{"compound": "Hf4InRh", "space_group": "P4/mmm", "method": "hybrid DFT (HSE06)", "remark": "without LO-TO splitting", "top zone-centre optical mode [1/cm]": 174}